First-principles data

hexagonal zirconium nickel tin (ZrNiSn) in P-62m by SevenNet-0 (machine-learned potential) → bulk modulus B_0 124 GPa